First-principles data

ZrVSb (space group I4/mmm, no. 139) was studied in PET-OMAD-S (machine-learned potential), where its elastic tensor component C$_{44}$ equals 43.34 GPa, its ν$_{H}$ equals 0.356, its v$_{L}$ (polycrystal) equals 4.917 km s⁻¹, its v$_{t}$ (polycrystal) equals 2.326 km s⁻¹ and its θ$_{D}$ from the mean sound velocity equals 293.3 K. Cs$_{2}$NiCl$_{5}$ (space group I4mm, no. 107) was studied in r2SCAN meta-GGA, where its elastic tensor component C$_{44}$ equals 8.09 GPa, its largest local spin magnetic moment μ$_{spin}$ equals 0.836 μB, its ν$_{H}$ equals 0.284, its v$_{L}$ (polycrystal) equals 2.554 km s⁻¹, its v$_{t}$ (polycrystal) equals 1.403 km s⁻¹ and its θ$_{D}$ from the mean sound velocity equals 145.2 K. CsNa$_{2}$TaS$_{4}$ (space group I$\bar{4}$2m, no. 121) was studied in PET-MAD-S 1.6+D3(BJ) (machine-learned potential), where its elastic tensor component C$_{44}$ equals 6.79 GPa, its ν$_{H}$ equals 0.329, its v$_{L}$ (polycrystal) equals 3.297 km s⁻¹, its v$_{t}$ (polycrystal) equals 1.663 km s⁻¹ and its θ$_{D}$ from the mean sound velocity equals 181.1 K. Ti$_{2}$Al$_{3}$ (space group I4/mmm, no. 139) was studied in PET-OMAD-S (machine-learned potential), where its elastic tensor component C$_{44}$ equals 29.50 GPa and its ν$_{H}$ equals 0.322. Within PET-OMat-S (machine-learned potential), Zr6MnSi2 (space group P-62m) is found to have an elastic tensor component C$_{44}$ of 61.72 GPa and a ν$_{H}$ of 0.308. Cr$_{3}$Pd$_{2}$ (space group I4/mmm, no. 139) was studied in MACE-MPA-0 (machine-learned potential) (remark: doubtful: it relaxed to a cell whose proportions differ from the given one's by over 8%), where its elastic tensor component C$_{44}$ equals 63.82 GPa, its ν$_{H}$ equals 0.345, its v$_{L}$ (polycrystal) equals 4.743 km s⁻¹, its v$_{t}$ (polycrystal) equals 2.304 km s⁻¹ and its θ$_{D}$ from the mean sound velocity equals 322.0 K. ordered Cs$_{0.5}$Rb$_{0.5}$TcF$_{6}$ (space group R$\bar{3}$m, no. 166) was studied in PET-MAD-S 1.6 (machine-learned potential), where its elastic tensor component C$_{44}$ equals 2.94 GPa, its highest zone-center phonon frequency of the computed cell equals 646.0 cm-1, its ν$_{H}$ equals 0.329, its v$_{L}$ (polycrystal) equals 2.726 km s⁻¹, its v$_{t}$ (polycrystal) equals 1.376 km s⁻¹ and its θ$_{D}$ from the mean sound velocity equals 178.2 K. Within SevenNet-l3i5 (machine-learned potential), Co$_{2}$NiAl$_{4}$ (space group R3m, no. 160) is found to have an elastic tensor component C$_{44}$ of 48.48 GPa, a ν$_{H}$ of 0.364, a v$_{L}$ (polycrystal) of 6.297 km s⁻¹, a v$_{t}$ (polycrystal) of 2.910 km s⁻¹ and a θ$_{D}$ from the mean sound velocity of 412.6 K. TiMo$_{2}$Al (space group F$\bar{4}$3m, no. 216) was studied in GGA-PBEsol, where its elastic tensor component C$_{44}$ equals 92.01 GPa and its ν$_{H}$ equals 0.389. BaMg$_{3}$La$_{2}$ (space group P4/mmm, no. 123) was studied in PET-MAD-S 1.6 (machine-learned potential), where its elastic tensor component C$_{44}$ equals 23.39 GPa, its ν$_{H}$ equals 0.267, its v$_{L}$ (polycrystal) equals 3.357 km s⁻¹, its v$_{t}$ (polycrystal) equals 1.894 km s⁻¹ and its θ$_{D}$ from the mean sound velocity equals 192.6 K. Within SevenNet-l3i5 (machine-learned potential), Co$_{2}$PtPd (space group P4/mmm, no. 123) is found to have an elastic tensor component C$_{44}$ of 99.49 GPa, a ν$_{H}$ of 0.317, a v$_{L}$ (polycrystal) of 4.778 km s⁻¹, a v$_{t}$ (polycrystal) of 2.476 km s⁻¹ and a θ$_{D}$ from the mean sound velocity of 346.3 K. Within SevenNet-l3i5 (machine-learned potential), LiAlS$_{2}$ (lithium aluminum disulfide) (space group R3m, no. 160) is found to have an elastic tensor component C$_{44}$ of 3.86 GPa and a ν$_{H}$ of 0.365. Within PET-OMAD-S (machine-learned potential), BaMg$_{6}$Au$_{4}$ (space group P$\bar{6}$m2, no. 187) is found to have an elastic tensor component C$_{44}$ of 30.19 GPa, a highest zone-center phonon frequency of the computed cell of 264.6 cm-1, a ν$_{H}$ of 0.324, a v$_{L}$ (polycrystal) of 3.465 km s⁻¹, a v$_{t}$ (polycrystal) of 1.768 km s⁻¹ and a θ$_{D}$ from the mean sound velocity of 212.9 K. ordered Cd$_{0.2}$Hg$_{0.8}$Se$_{0.8}$Te$_{0.2}$ (space group I$\bar{4}$m2, no. 119) was studied in Stillinger-Weber (force field), where its elastic tensor component C$_{44}$ equals 23.20 GPa, its ν$_{H}$ equals 0.328, its v$_{L}$ (polycrystal) equals 3.104 km s⁻¹, its v$_{t}$ (polycrystal) equals 1.571 km s⁻¹ and its θ$_{D}$ from the mean sound velocity equals 170.5 K. CsAuH$_{3}$ (space group I4/mmm, no. 139) was studied in PET-MAD-S 1.6 (machine-learned potential), where its elastic tensor component C$_{44}$ equals 12.11 GPa, its ν$_{H}$ equals 0.238, its v$_{L}$ (polycrystal) equals 2.208 km s⁻¹, its v$_{t}$ (polycrystal) equals 1.295 km s⁻¹ and its θ$_{D}$ from the mean sound velocity equals 162.3 K. Within PET-OMAD-S (machine-learned potential), SrAuCuSi$_{2}$ (space group I$\bar{4}$m2, no. 119) is found to have an elastic tensor component C$_{44}$ of 62.72 GPa, a ν$_{H}$ of 0.260, a v$_{L}$ (polycrystal) of 4.647 km s⁻¹, a v$_{t}$ (polycrystal) of 2.645 km s⁻¹ and a θ$_{D}$ from the mean sound velocity of 333.5 K.